Computed values

Within r²SCAN with HSE06's shift, amorphous Hf83Ta12La5 oxide (remark: a learned potential made the glass) is found to have a calculated Tauc gap of 5.20 eV and a refractive index at 633 nm of 2.105.
a-Si$_{17.8}$B$_{15.7}$P$_{2.1}$O$_{64.4}$ was studied in r²SCAN with HSE06's shift (remark: a learned potential made the glass), where its calculated Tauc gap equals 8.03 eV and its refractive index at 633 nm equals 1.464.
Within r²SCAN with HSE06's shift, a-Zn$_{25}$W$_{7.8}$Ge$_{6.2}$O$_{60.9}$ (remark: a learned potential made the glass) is found to have a calculated Tauc gap of 3.84 eV and a refractive index at 633 nm of 1.955.
Within r²SCAN with HSE06's shift, amorphous Si50La33Ti17 oxide (remark: a learned potential made the glass) is found to have a calculated Tauc gap of 4.42 eV and a refractive index at 633 nm of 1.827.
a-Si–B–O–N (33.1 at.% Si, 3.7 at.% B, 46.1 at.% O and 17.1 at.% N) was studied in r²SCAN with HSE06's shift (remark: a learned potential made the glass), where its calculated Tauc gap equals 5.76 eV and its refractive index at 633 nm equals 1.582.
Within r²SCAN with HSE06's shift, a-Si–Zr–Y–O–N (29.8 at.% Si, 5.4 at.% Zr, 3.5 at.% Y, 32.5 at.% O and 28.8 at.% N) (remark: a learned potential made the glass) is found to have a calculated Tauc gap of 3.78 eV and a refractive index at 633 nm of 1.906.
amorphous Si57Y30Mg13 oxynitride with 55% N was studied in r²SCAN with HSE06's shift (remark: a learned potential made the glass), where its calculated Tauc gap equals 4.23 eV and its refractive index at 633 nm equals 1.983.
Within r²SCAN with HSE06's shift, amorphous Zn50Ge25W20Mg5 oxide (remark: a learned potential made the glass) is found to have a calculated Tauc gap of 4.17 eV and a refractive index at 633 nm of 1.853.
Within r²SCAN with HSE06's shift, a-GaGeSe (atomic ratio Ga:Ge:Se = 26:12:62) (remark: a learned potential made the glass; this method failed a lab check: Tauc gap, between like materials) is found to have a calculated Tauc gap of 1.75 eV.
a-GeTeS (atomic ratio Ge:Te:S = 33:17:50) was studied in r²SCAN with HSE06's shift (remark: a learned potential made the glass; this method failed a lab check: Tauc gap, between like materials), where its calculated Tauc gap equals 1.43 eV.
Within r²SCAN with HSE06's shift, amorphous Zn72W15Sn13 oxide (remark: a learned potential made the glass) is found to have a calculated Tauc gap of 3.40 eV and a refractive index at 633 nm of 2.075.
a-Si$_{22.7}$B$_{12.8}$O$_{64.5}$ was studied in r²SCAN with HSE06's shift (remark: a learned potential made the glass), where its calculated Tauc gap equals 8.38 eV and its refractive index at 633 nm equals 1.455.
a-GePTeSe (atomic ratio Ge:P:Te:Se = 30:10:18:42) was studied in r²SCAN with HSE06's shift (remark: a learned potential made the glass; this method failed a lab check: Tauc gap, between like materials), where its calculated Tauc gap equals 0.842 eV.
a-SbTe (atomic ratio Sb:Te = 53:47) was studied in r²SCAN with HSE06's shift (remark: a learned potential made the glass; this method failed a lab check: Tauc gap, between like materials), where its calculated Tauc gap equals 0.445 eV.
amorphous Si50B37P13 oxide was studied in r²SCAN with HSE06's shift (remark: a learned potential made the glass), where its calculated Tauc gap equals 7.94 eV and its refractive index at 633 nm equals 1.469.
Within r²SCAN with HSE06's shift, amorphous Zr45Ti30Bi20Hf5 oxide (remark: a learned potential made the glass) is found to have a calculated Tauc gap of 3.89 eV and a refractive index at 633 nm of 2.311.
amorphous Zr50Ti32Bi18 oxide was studied in r²SCAN with HSE06's shift (remark: a learned potential made the glass), where its calculated Tauc gap equals 3.94 eV and its refractive index at 633 nm equals 2.318.
Within r²SCAN with HSE06's shift, a-La$_{18.2}$Zr$_{11.3}$Hf$_{6.9}$O$_{63.6}$ (remark: a learned potential made the glass) is found to have a calculated Tauc gap of 5.26 eV and a refractive index at 633 nm of 2.084.
Within r²SCAN with HSE06's shift, a-Si–Mg–O–N (29.3 at.% Si, 13.2 at.% Mg, 28.7 at.% O and 28.7 at.% N) (remark: a learned potential made the glass) is found to have a calculated Tauc gap of 5.09 eV and a refractive index at 633 nm of 1.802.
Within r²SCAN with HSE06's shift, a-Si$_{18.8}$Al$_{17.4}$O$_{63.8}$ (remark: a learned potential made the glass) is found to have a calculated Tauc gap of 6.23 eV and a refractive index at 633 nm of 1.548.
a-Ti$_{30.8}$Bi$_3$O$_{66.2}$ was studied in r²SCAN with HSE06's shift (remark: a learned potential made the glass), where its calculated Tauc gap equals 3.89 eV and its refractive index at 633 nm equals 2.446.
Within r²SCAN with HSE06's shift, a-GeTeSeS (atomic ratio Ge:Te:Se:S = 32:18:12:38) (remark: a learned potential made the glass; this method failed a lab check: Tauc gap, between like materials) is found to have a calculated Tauc gap of 1.30 eV.
a-GeAsTeSe (atomic ratio Ge:As:Te:Se = 20:26:49:5) was studied in r²SCAN with HSE06's shift (remark: a learned potential made the glass; this method failed a lab check: Tauc gap, between like materials), where its calculated Tauc gap equals 0.690 eV.
Within r²SCAN with HSE06's shift, a-Si–Al–O–N (21.6 at.% Si, 19.9 at.% Al, 29.2 at.% O and 29.2 at.% N) (remark: a learned potential made the glass) is found to have a calculated Tauc gap of 5.12 eV and a refractive index at 633 nm of 1.852.
a-Zr$_{17.9}$Bi$_{14.7}$Te$_{3.2}$O$_{64.2}$ was studied in r²SCAN with HSE06's shift (remark: a learned potential made the glass), where its calculated Tauc gap equals 3.71 eV and its refractive index at 633 nm equals 2.256.
Within r²SCAN with HSE06's shift, a-Si$_{22.1}$B$_{8.2}$Al$_{5.3}$O$_{64.4}$ (remark: a learned potential made the glass) is found to have a calculated Tauc gap of 7.54 eV and a refractive index at 633 nm of 1.484.
amorphous Ge32Ga16Se52 was studied in r²SCAN with HSE06's shift (remark: a learned potential made the glass; this method failed a lab check: Tauc gap, between like materials), where its calculated Tauc gap equals 1.02 eV.
Within r²SCAN with HSE06's shift, a-Si–Ca–B–O–N (29.1 at.% Si, 8.6 at.% Ca, 5.1 at.% B, 22.9 at.% O and 34.3 at.% N) (remark: a learned potential made the glass) is found to have a calculated Tauc gap of 4.80 eV and a refractive index at 633 nm of 1.844.
a-Si$_{18.5}$B$_{17.8}$O$_{63.7}$ was studied in r²SCAN with HSE06's shift (remark: a learned potential made the glass), where its calculated Tauc gap equals 8.12 eV and its refractive index at 633 nm equals 1.459.
Within r²SCAN with HSE06's shift, a-Ta$_{16.4}$Bi$_{9.2}$La$_{3.6}$Si$_{3.6}$O$_{67.3}$ (remark: a learned potential made the glass) is found to have a calculated Tauc gap of 4.23 eV and a refractive index at 633 nm of 2.103.
Within r²SCAN with HSE06's shift, a-SiTe (atomic ratio Si:Te = 33:67) (remark: a learned potential made the glass; this method failed a lab check: Tauc gap, between like materials) is found to have a calculated Tauc gap of 1.30 eV.
Within r²SCAN with HSE06's shift, a-Si$_{31.9}$Al$_{1.7}$O$_{66.4}$ (remark: a learned potential made the glass) is found to have a calculated Tauc gap of 7.57 eV and a refractive index at 633 nm of 1.469.